Calculated properties

Compound  Symmetry  Case  Method  Result
K2LiCoH6  P-3m1  -  r²SCAN  highest Γ-point phonon frequency without LO–TO splitting 1755 cm-1; frequency of the most intense IR-active mode 1538 cm-1; ratio of strongest-line to total infrared intensity (I$_{max}$/I$_{tot}$) 52 %; integrated intensity of the strongest infrared band 3763 km/mol per formula unit; total integrated infrared absorption intensity per unit volume 57.54 km/mol per Å³
SrCaPb$_2$S$_4$  P4/nmm  -  r²SCAN  electron density-of-states effective mass 1.26 m₀; lightest principal electron mass 0.21 m₀; electron effective mass in the heaviest direction 17.32 m₀; vertical energy gap from the conduction band edge to the next band up 0.03 eV; hole density-of-states effective mass 1.43 m₀; lowest hole effective mass in any crystal direction 0.20 m₀
Li2CaSi3  P2/c  -  r2SCAN, for the best-conducting or the mean polarisation  energy of the first plasmon for the polarisation of highest conductivity or averaged over polarisations 14.57 eV
BC6N  P2221  -  r2SCAN+D4  theoretical energy gap 3.47 eV
CsMgH$_3$  Pm$\bar{3}$m  -  a learned potential, harmonic, on a structure that the potential relaxed and DFT didn't  lowest Γ-point optical phonon frequency from a machine-learned potential (negative if imaginary) 173 cm-1; ML-potential frequency of the top Gamma-point phonon excluding the LO shift 950 cm-1; MLIP-predicted frequency of the softest cell-doubling mode (negative for an unstable mode) 77 cm-1; wavenumber of the largest imaginary mode from a machine-learned force field (written as negative, 0 if absent) 0 cm-1; highest phonon frequency from a machine-learned interatomic potential 1178 cm-1; mean phonon frequency ⟨ω⟩ (MLIP) 546 cm-1
GaTeCl  Pnnm  gap: HSE06, wavelength: 589, thickness: 500  r2SCAN+rVV10 with independent particles and HSE06's gap, at 589 nm  real part of the refractive index at 589 nm (provided the direct gap exceeds the photon energy) 2.60; optical birefringence at λ = 589 nm (provided ħω is below the direct bandgap) 0.381
RbSCN  Cm  -  r2SCAN+rVV10  D$_{calc}$ 2.59 g/cm^3; cohesive energy of the solid 4.62 eV per atom
LuY$_2$BeB$_5$  Amm2  compare: mixture  RPBE  V$_0$ (RPBE) 12.70 Å³/atom; RPBE formation energy -0.460 eV per atom